DFT results

Task: estimate the MACE-MPA-0 (machine-learned potential) result for the neutral Ta vacancy (site 3 of 3) in Ta3Al5 (P4/mmm) (32-site supercell, μ_Al at the Al-rich limit).
Answer: formation energy 0.4 eV

Task: estimate the SevenNet-l3i5+D3(BJ) (machine-learned potential) result for a neutral Cl vacancy in matlockite-type BaFCl (P4/nmm) (24-atom cell, from the pure elements).
Answer: formation energy 3.6 eV

Task: estimate the r2SCAN meta-GGA result for a neutral Te vacancy in BeZn2S2Te (Imm2) (30-atom cell, from the pure elements) (remark: doubtful: it includes the strain energy of another functional's geometry).
Answer: formation energy 2.5 eV

Task: estimate the MACE-MPA-0 (machine-learned potential) result for a neutral O interstitial in HgGeSb2Te5 (P3m1) (36-atom host supercell, chemical potentials taken from the elemental phases) (remark: doubtful: it includes the strain energy of another functional's geometry).
Answer: formation energy -0.7 eV

Q: What does DFT (PBEsol) give for the neutral N vacancy (site 4 of 4) in alpha-Si3N4 (28-site supercell, μ_N at the N-rich limit) (remark: doubtful)?
A: The formation energy is 5.8 eV.

Q: What does DFT (PBE) give for a neutral Zn vacancy in Cu3Zn (P-6m2) (36-atom cell, Zn-rich) (remark: doubtful)?
A: The formation energy is 0.5 eV.

Task: estimate the SevenNet-0 (machine-learned potential) result for the neutral La self-interstitial in A-La2O3 (30-site supercell, μ_O at the O-rich limit).
Answer: formation energy 12.6 eV

Task: estimate the PET-OMat-S+D3(BJ) (machine-learned potential) result for a neutral Ni vacancy in NiBrI (R3m) (24-atom cell, from the pure elements).
Answer: formation energy 0.7 eV

Q: What does DFT (PBEsol) give for a neutral P-on-Ga antisite in GaP (R-3m) (under +0.75% of biaxial strain in the (0001) plane, 28-atom cell, P-rich)?
A: The formation energy is 1.5 eV.

Task: estimate the r2SCAN meta-GGA result for a neutral Os-on-Al antisite (site 5 of 7) in Al13Os4 (P-1) (34-atom cell, Os-rich).
Answer: formation energy 0.7 eV

Q: What does r2SCAN meta-GGA give for the neutral Mg self-interstitial in CaMgC4 (Cm) (24-atom host supercell, chemical potentials taken from the elemental phases) (remark: doubtful: it includes the strain energy of another functional's geometry)?
A: The formation energy is 1.6 eV.

Task: estimate the LAK result for a neutral Se-on-Cd antisite defect (next to 1 Se and 3 Te) in Cd2SeTe (P3m1) (36-atom host supercell, chemical potentials taken from the elemental phases) (remark: doubtful: it includes the strain energy of another functional's geometry).
Answer: formation energy 2.7 eV